First-principles data

* Sn<sub>3</sub>PbS<sub>4</sub> [Pm-3m]: hybrid DFT (HSE06) (remark: doubtful: it includes the strain energy of another functional's geometry) alloy formation enthalpy from the Fm-3m parent compounds PbS and SnS 2.062 meV atom⁻¹